Computed values

amorphous InGaZnO4, O atom (bonded to 1 In, 1 Ga and 1 Zn; 3.57 Å from the defect) at an O vacancy holding one H (charge +1; as H on metal; the missing O was bonded to 1 In, 1 Ga and 2 Zn; nearest metals Ga at 1.9 Å, Zn at 2.3 Å, Zn at 2.4 Å, In at 2.5 Å and Zn at 3.2 Å)
functional: LAK on r2SCAN geometries
remark: such values missed their lab check; a learned potential made the glass; the sign means little, as η is near 1
¹⁷O quadrupolar coupling constant C_Q: 4.53 MHz